Calculated properties

* AlCdZr2Ni4In2 (Amm2, #38): LDA (remark: doubtful: the cell and its end members may not have kept one structure) ΔH_mix relative to CdZrNi2In (Cmmm) and AlZrNi2In (Cmmm) 1.322 meV atom⁻¹
* ordered Sn0.5Si0.5 (P1, #1): PBEsol cell volume per atom 23.7 Å^3/atom
* Mg2SnO4 (Pbam, #55), (100) surface, thickness t = 7.8 Å: HSE06 calculated minimum direct band gap 3.351 eV
* wurtzite InN, (10-10) surface, thickness t = 9.3 Å: HSE06 calculated minimum direct band gap 0.978 eV; vs expt.: bulk InN (P63mc): band gap 0.7 eV (300 K, direct)